Computed values

| Compound | Space group | Method | Result |
|---|---|---|---|
| NbMoTe4 | C2/m | r²SCAN+rVV10 | resistivity times mean free path along worst axis 269 ×10⁻¹⁶ Ω m² |
| FeCu5Ga2 | P4/mmm | r2SCAN meta-GGA | resistivity times mean free path along worst axis 13.1 ×10⁻¹⁶ Ω m²; spin polarisation of current 64 % |